First-principles data

* TiSTe (I212121): PBEsol (remark: doubtful: the gap is so narrow that the bands may be inverted) mean electron mass 1.30 electron masses
* cubic Ba2BiTaO6 (Fm-3m), at 10 GPa: PBEsol mean electron mass 0.81 electron masses
* BaSrLaBiO6 (Cm), on the lattice of BaSrLaTaO6: mBJ mean electron mass 0.57 electron masses
* trigonal Na2ThP2 (P-3m1): r2SCAN+SOC mean electron mass 0.67 electron masses